Calculated properties

Compound	System	Method	Remark	Result
AlN	(Ti_{Al}–C_{N}) defect complex, charge +1, spin 1/2, about C3v symmetry, nucleus: N with 4 Al at 1.89 to 1.93 Å, 5.04 Å from the atom with the most spin	DD-PBE0 on HSE06 geometries	-	isotropic ¹⁴N hyperfine coupling a 0.28 MHz; axial ¹⁴N hyperfine coupling b (A∥ = a + 2b) 0.32 MHz; quadrupole coupling eQVzz/h of ¹⁴N 0.23 MHz; net spin on the atom (in its Voronoi cell) 0.005 electrons
GaN	(Sc_{Ga}–Mn_{Ga}) defect complex, charge 0, spin 2, about Cs symmetry, nucleus: N with 3 Ga at 1.95 Å and 1 Mn at 2.04 Å, 2.04 Å from the atom with the most spin	r2SCAN on HSE06 geometries	in a test radical the isotropic part was over 25% off the all-electron value	isotropic ¹⁴N hyperfine coupling a 5.18 MHz; axial ¹⁴N hyperfine coupling b (A∥ = a + 2b) 0.77 MHz